| crystal | symmetry | theory | permittivity at 633 nm (ε1) | permittivity at 633 nm (ε2) |
|---|---|---|---|---|
| NiAgSn₂ | #164 | DFT-r2SCAN | -5.6 | 18 |